Computed values

At the DFT-r2SCAN level, V4SbSe8 (space group I-4m2) shows a D(E) averaged from about 0.4 eV below to about 0.4 eV above EF of 0.485 states/eV per atom, a spin polarisation in the vicinity of the Fermi level of -27.54 % and a highest spin magnetic moment among all atomic sites of 1.175 μB.

According to r²SCAN-L, V_Pt (q = 0) in MgPtPdAg (space group Pmmm) (supercell of 32 atoms) has a D(E) averaged from about 0.4 eV below to about 0.4 eV above EF of 0.370 states/eV per atom.

At the MS1 level, Zr substituting for Y in Y2RuFe3 (space group P63/mmc) (25% Zr) shows a D(E) averaged from about 0.4 eV below to about 0.4 eV above EF of 0.845 states/eV per atom, a spin polarisation in the vicinity of the Fermi level of -19.73 %, a total spin moment per cell of 11.97 μB and a highest spin magnetic moment among all atomic sites of 2.218 μB.

At the DFT-r2SCAN level, Ta3Ir3RuAl (space group I4/mmm) shows a D(E) averaged from about 0.4 eV below to about 0.4 eV above EF of 0.651 states/eV per atom.

According to DFT-PBEsol, Ir_Sc (q = 0) (next to 4 Al, 4 Ir and 6 Sc) in Sc4IrAl3 (space group Pmmm) (supercell of 32 atoms) has a D(E) averaged from about 0.4 eV below to about 0.4 eV above EF of 0.463 states/eV per atom.

According to DFT-r2SCAN, a neutral Sn-on-Zn antisite (4-fold site) in Ba2AgZn3Sn4 (space group P-4m2) (30-atom cell) has a D(E) averaged from about 0.4 eV below to about 0.4 eV above EF of 0.302 states/eV per atom.

At the HISS level, Au7In6Sb2 (space group P-3m1) shows a D(E) averaged from about 0.4 eV below to about 0.4 eV above EF of 0.329 states/eV per atom.

According to DFT (LDA), Heusler Co2MnGa (space group Fm-3m) has a D(E) averaged from about 0.4 eV below to about 0.4 eV above EF of 0.752 states/eV per atom, a spin polarisation in the vicinity of the Fermi level of 61.91 % and a highest spin magnetic moment among all atomic sites of 2.554 μB. As measured, it has an ordered moment of 3 μB (L21, for Mn).

At the DFT (LDA) level, Sc_Ag (q = 0) in ScAgZn2 (space group Fm-3m) (supercell of 32 atoms) shows a D(E) averaged from about 0.4 eV below to about 0.4 eV above EF of 0.454 states/eV per atom.

According to BEEF-vdW, V_Pd (q = 0) (site 3 of 3) in La2Pd4Ga3Si (space group C222) (supercell of 30 atoms) has a D(E) averaged from about 0.4 eV below to about 0.4 eV above EF of 0.645 states/eV per atom.

At the DFT-r2SCAN level, Ti substituting for Co in B2 CoFe (space group Pm-3m) (1 in 16) (remark: doubtful) shows a D(E) averaged from about 0.4 eV below to about 0.4 eV above EF of 0.386 states/eV per atom, a spin polarisation in the vicinity of the Fermi level of -26.72 %, a total spin moment per cell of 72.89 μB and a highest spin magnetic moment among all atomic sites of 3.093 μB.

According to DFT-r2SCAN, Cd_In (12-fold site) in LaAuIn5 (space group P4/mmm) (1/20 substitution) has a D(E) averaged from about 0.4 eV below to about 0.4 eV above EF of 0.406 states/eV per atom.

According to DFT (LDA), Co_Pt (next to 3 Al and 6 Hf) in HfPtAl (space group P-62m) (1/9 substitution) has a D(E) averaged from about 0.4 eV below to about 0.4 eV above EF of 0.377 states/eV per atom.

According to optB86b-vdW, Ag_In in Mg5PdIn (space group P4/mmm) (1/4 substitution) has a D(E) averaged from about 0.4 eV below to about 0.4 eV above EF of 0.380 states/eV per atom.

According to rVV10, V substituting for Cr in Ti2CrIr (space group Fm-3m) (25% V) has a D(E) averaged from about 0.4 eV below to about 0.4 eV above EF of 0.969 states/eV per atom, a spin polarisation in the vicinity of the Fermi level of -33.70 %, a total spin moment per cell of 3.27 μB and a highest spin magnetic moment among all atomic sites of 1.282 μB.

According to DFT-r2SCAN, Sn_Sb in Zr6BiSb (space group Pm-3) (1/8 substitution) has a D(E) averaged from about 0.4 eV below to about 0.4 eV above EF of 1.240 states/eV per atom.

At the DFT (LDA) level, Mo3Rh (space group Pm-3n) shows a D(E) averaged from about 0.4 eV below to about 0.4 eV above EF of 1.195 states/eV per atom.

According to r²SCAN+rVV10, V_Ni (q = 0) in Ni6In2N (space group Fm-3m) (supercell of 36 atoms) (remark: doubtful: the average over energy may be far from the value at the Fermi level itself, and can even change the other way) has a D(E) averaged from about 0.4 eV below to about 0.4 eV above EF of 0.574 states/eV per atom.

According to r²SCAN+rVV10, Pb_Y (q = 0) (8-fold site) in Y5NiPb3 (space group P63/mcm) (supercell of 36 atoms) has a D(E) averaged from about 0.4 eV below to about 0.4 eV above EF of 0.604 states/eV per atom.

At the DFT-PBEsol level, Mn4AlGe (space group Pmc21) shows a D(E) averaged from about 0.4 eV below to about 0.4 eV above EF of 0.922 states/eV per atom, a spin polarisation in the vicinity of the Fermi level of 15.84 % and a highest spin magnetic moment among all atomic sites of 1.968 μB.

According to DFT-HSE06, Mg substituting for Al (site 1 of 2) in D022 NbAl3 (space group I4/mmm) (1 in 27) has a D(E) averaged from about 0.4 eV below to about 0.4 eV above EF of 0.176 states/eV per atom.

According to DFT-r2SCAN, Ni_Ir in L10 VIr (space group P4/mmm) (1/16 substitution) has a D(E) averaged from about 0.4 eV below to about 0.4 eV above EF of 0.985 states/eV per atom.

At the DFT-r2SCAN level, V_C (q = 0) in Zr2TaC2 (space group C2/c) (supercell of 30 atoms) shows a D(E) averaged from about 0.4 eV below to about 0.4 eV above EF of 0.409 states/eV per atom.

According to HSEsol, Sc4CdGa11 (space group Ama2) (long dopant–dopant distance) has a D(E) averaged from about 0.4 eV below to about 0.4 eV above EF of 0.286 states/eV per atom.

At the DFT-PBEsol level, ScRuSi (space group P-62m) shows a D(E) averaged from about 0.4 eV below to about 0.4 eV above EF of 0.312 states/eV per atom.

At the HISS level, V_Ag (q = 0) (site 3 of 4) in Ag7Al (space group P4/mmm) (supercell of 32 atoms) (remark: doubtful) shows a D(E) averaged from about 0.4 eV below to about 0.4 eV above EF of 0.256 states/eV per atom.

According to r²SCAN+rVV10, Mn_Mg (q = 0) (next to 12 Mg) in Mg14MnGa (space group P-6m2) (supercell of 48 atoms) has a D(E) averaged from about 0.4 eV below to about 0.4 eV above EF of 0.403 states/eV per atom, a spin polarisation in the vicinity of the Fermi level of -21.69 %, a total spin moment per cell of 16.17 μB and a highest spin magnetic moment among all atomic sites of 4.394 μB.

At the DFT-HSE06 level, W_Ti (5-fold site) in Ti4N3 (space group Cmmm) (1/16 substitution) shows a D(E) averaged from about 0.4 eV below to about 0.4 eV above EF of 0.361 states/eV per atom.

According to optB88-vdW, In5NAsP2Sb (space group Pm) has a D(E) averaged from about 0.4 eV below to about 0.4 eV above EF of 0.092 states/eV per atom.

At the PBEsol+SOC level, Fe substituting for Co in HfCo6Si6 (space group P6/mmm) (16.7% Fe) shows a D(E) averaged from about 0.4 eV below to about 0.4 eV above EF of 0.715 states/eV per atom, a total spin moment per cell of 0.545 μB, a highest spin magnetic moment among all atomic sites of 0.451 μB and a maximum magnitude of the site-projected orbital moment of 0.019 μB.

According to optPBE-vdW, BaPdNiGa (space group R3m) has a D(E) averaged from about 0.4 eV below to about 0.4 eV above EF of 0.550 states/eV per atom.

At the DFT-HSE06 level, H_i (q = 0) in Y3Sb (space group P1) (supercell of 32 atoms) shows a D(E) averaged from about 0.4 eV below to about 0.4 eV above EF of 0.906 states/eV per atom.